First-principles data

[r2SCAN meta-GGA] MoTaNbAlC3 in #6: electronic density of states near the Fermi level (within about 0.4 eV) = 0.354 states/eV per atom, ΔE_mix vs. R3m MoNb2AlC3 and R3m MoTa2AlC3 = -0.850 meV atom⁻¹
[MS1] Ta2MoS5Se in #8, 2D form, 1 layer (remark: doubtful: it includes the strain energy of another functional's geometry): formation enthalpy = -0.9 eV atom⁻¹
[HSE06 hybrid DFT] CaAg3Ga3 in #11 (remark: doubtful: it includes the strain energy of another functional's geometry): formation enthalpy = -0.2 eV atom⁻¹
[HISS] SrHN(001) surface in #63, 13.6 Å film: calculated band gap E_g = 2.6 eV